compound & system & method & remark & energy of the initial state relative to the neutral passivated site alone [eV] \\
\hline
an As dangling bond (backed by one As, one Ga and one In) near the interface of Al2O3 on As-terminated In0.5Ga0.5As(001) & 1.4 Å into the In0.5Ga0.5As from interface 2, the lower As-terminated (001) face of In0.5Ga0.5As against Al2O3, total charge 0, reaction: As-H → bare As + H in a nearby bond & HISS & one path at one site in one model; the bonds that change differ from those named; the reactants have a lower arrangement; not checked against measurements & 0.36 \\